formula, system, theory, remark, net areal density of Co atoms added per cycle at 400 °C [atoms/nm²], net areal density of Si atoms added per cycle at 400 °C [atoms/nm²]
"thermally activated (plasma-free) ALD of CoSi2 on CoSi2(111) with Si termination, half-cycles in the order Co(CH2CHCH2)(CO)3, SiH4", "doses: 10 Pa for 2 s then 100 Pa for 10 s, with 5 s purges", a mean-field microkinetic model on optB88-vdW//rev-vdW-DF2 (worse than guessing on published processes), "this model missed its lab check; growth from the precursor alone may be false; the model has no sink for the precursor's carbon, so any that stays limits growth; unlimited, CVD-like growth from an endless supply of gas, with solid C favoured; the amount may depend on the film's assumed reach", 24, 49